Computed values

Mg3Sc2Au2Zn (P-4m2), Ga substituting for Zn, 1 in 4 / rVV10 / DOS near E_F (about ±0.4 eV): 0.502 states/eV per atom